Calculated properties

According to PBE0, an antimony dopant on a selenium site (next to 1 Hg and 3 Mg) in ordered Mg0.5Hg0.5Se in No. 156 (with 5.56% antimony) (remark: doubtful) has a calculated largest spacing between adjacent energy levels near the Fermi level of 1.239 eV.